First-principles data

compound  space group  case  theory  result
HfPd$_{2}$Sr  P4/mmm, no. 123  -  r2SCAN  ab-plane ρ × λ 13.50 10⁻¹⁶ Ω m²; product of resistivity and electron mean free path along the c direction 17.17 10⁻¹⁶ Ω m²
CuTi$_{2}$Zr  P4/mmm, no. 123  -  r2SCAN+rVV10  ab-plane ρ × λ 13.91 10⁻¹⁶ Ω m²; product of resistivity and electron mean free path along the c direction 40.93 10⁻¹⁶ Ω m²
BaLu3  P4/mmm  -  r2SCAN  ab-plane ρ × λ 12.82 10⁻¹⁶ Ω m²; product of resistivity and electron mean free path along the c direction 35.46 10⁻¹⁶ Ω m²
CuW  P4/mmm, no. 123  -  PBEsol  ab-plane ρ × λ 5.034 10⁻¹⁶ Ω m²; product of resistivity and electron mean free path along the c direction 9.610 10⁻¹⁶ Ω m²
Cu$_{3}$Zn  P4/mmm, no. 123  -  SOGGA11  ab-plane ρ × λ 7.434 10⁻¹⁶ Ω m²; product of resistivity and electron mean free path along the c direction 8.255 10⁻¹⁶ Ω m²
La3GaO  P4/mmm  -  PBEsol  ab-plane ρ × λ 10.32 10⁻¹⁶ Ω m²; product of resistivity and electron mean free path along the c direction 19.28 10⁻¹⁶ Ω m²; polycrystalline Poisson's ratio ν (Hill average) 0.336; v$_{L}$ (polycrystal) 3.478 km/s; transverse acoustic velocity v$_{T}$ in polycrystalline form 1.729 km/s; elastic Debye temperature θ$_{D}$ 202.6 K
MgZr2Sn  P4/mmm  -  r2SCAN  ab-plane ρ × λ 10.85 10⁻¹⁶ Ω m²; product of resistivity and electron mean free path along the c direction 13.37 10⁻¹⁶ Ω m²
La$_{2}$SbSe  R$\bar{3}$m, no. 166  -  r2SCAN  ab-plane ρ × λ 24.19 10⁻¹⁶ Ω m²; product of resistivity and electron mean free path along the c direction 19.67 10⁻¹⁶ Ω m²
HfPdPtZn  I$\bar{4}$m2, no. 119  -  r2SCAN  ab-plane ρ × λ 32.43 10⁻¹⁶ Ω m²; product of resistivity and electron mean free path along the c direction 167.2 10⁻¹⁶ Ω m²
TiW2  P-3m1  -  PBEsol  ab-plane ρ × λ 6.373 10⁻¹⁶ Ω m²; product of resistivity and electron mean free path along the c direction 7.045 10⁻¹⁶ Ω m²
CuPt$_{2}$Ta  I4/mmm, no. 139  -  r2SCAN  ab-plane ρ × λ 34.31 10⁻¹⁶ Ω m²; product of resistivity and electron mean free path along the c direction 21.64 10⁻¹⁶ Ω m²
AgPSr  P$\bar{6}$m2, no. 187  in the SrPdP lattice  r2SCAN  ab-plane ρ × λ 32.39 10⁻¹⁶ Ω m²; product of resistivity and electron mean free path along the c direction 49.59 10⁻¹⁶ Ω m²
Ca$_{4}$MgSr  P4/mmm, no. 123  -  PBEsol  ab-plane ρ × λ 15.87 10⁻¹⁶ Ω m²; product of resistivity and electron mean free path along the c direction 20.94 10⁻¹⁶ Ω m²; polycrystalline Poisson's ratio ν (Hill average) 0.320; v$_{L}$ (polycrystal) 3.844 km/s; transverse acoustic velocity v$_{T}$ in polycrystalline form 1.978 km/s; elastic Debye temperature θ$_{D}$ 194.4 K
GaTi$_{2}$Zn  I4/mmm, no. 139  -  r2SCAN  ab-plane ρ × λ 9.360 10⁻¹⁶ Ω m²; product of resistivity and electron mean free path along the c direction 22.06 10⁻¹⁶ Ω m²
NbTaZr  I4mm, no. 107  in the TiTaNb lattice  r2SCAN  ab-plane ρ × λ 5.327 10⁻¹⁶ Ω m²; product of resistivity and electron mean free path along the c direction 7.523 10⁻¹⁶ Ω m²
Al$_{3}$Ir$_{2}$Lu  P6/mmm, no. 191  -  PBEsol  ab-plane ρ × λ 15.03 10⁻¹⁶ Ω m²; product of resistivity and electron mean free path along the c direction 8.191 10⁻¹⁶ Ω m²; polycrystalline Poisson's ratio ν (Hill average) 0.277; v$_{L}$ (polycrystal) 5.004 km/s; transverse acoustic velocity v$_{T}$ in polycrystalline form 2.781 km/s; elastic Debye temperature θ$_{D}$ 362.2 K
BaCd$_{2}$Sb  P4mm, no. 99  -  AM05  ab-plane ρ × λ 26.96 10⁻¹⁶ Ω m²; product of resistivity and electron mean free path along the c direction 29.34 10⁻¹⁶ Ω m²
CdGaNi$_{2}$  P4/mmm, no. 123  in the MgNi$_{2}$Ga lattice  PBEsol  ab-plane ρ × λ 7.125 10⁻¹⁶ Ω m²; product of resistivity and electron mean free path along the c direction 8.301 10⁻¹⁶ Ω m²
La$_{2}$P$_{2}$PdPt  P$\bar{6}$m2, no. 187  -  PBEsol  ab-plane ρ × λ 30.13 10⁻¹⁶ Ω m²; product of resistivity and electron mean free path along the c direction 82.63 10⁻¹⁶ Ω m²; polycrystalline Poisson's ratio ν (Hill average) 0.321; v$_{L}$ (polycrystal) 4.626 km/s; transverse acoustic velocity v$_{T}$ in polycrystalline form 2.376 km/s; elastic Debye temperature θ$_{D}$ 289.5 K
fcc gold  -  under biaxial strain of -3% in the (111) plane  LDA  ab-plane ρ × λ 8.020 10⁻¹⁶ Ω m²; product of resistivity and electron mean free path along the c direction 8.419 10⁻¹⁶ Ω m²; direction-averaged in-plane stress σ$_{ip}$ (positive for tension) -9.015 GPa
CsN$_{2}$  I4/mmm, no. 139  in the CsO$_{2}$ lattice  PBEsol  ab-plane ρ × λ 21.47 10⁻¹⁶ Ω m²; product of resistivity and electron mean free path along the c direction 11.61 10⁻¹⁶ Ω m²
nickel disilicide (NiSi$_{2}$)  Fm$\bar{3}$m, no. 225  ε$_{biax}$ = +2% in the (001) plane, all other strains zero  PBEsol  ab-plane ρ × λ 12.37 10⁻¹⁶ Ω m²; product of resistivity and electron mean free path along the c direction 13.08 10⁻¹⁶ Ω m²; E(ε) − E(0) 10.57 meV/atom; direction-averaged in-plane stress σ$_{ip}$ (positive for tension) 6.143 GPa
InMgPt$_{2}$  P4/mmm, no. 123  in the MgNi$_{2}$In lattice  PBEsol  ab-plane ρ × λ 8.133 10⁻¹⁶ Ω m²; product of resistivity and electron mean free path along the c direction 8.228 10⁻¹⁶ Ω m²
Au$_{3}$Nb  P4/mmm, no. 123  -  r2SCAN  ab-plane ρ × λ 7.791 10⁻¹⁶ Ω m²; product of resistivity and electron mean free path along the c direction 17.45 10⁻¹⁶ Ω m²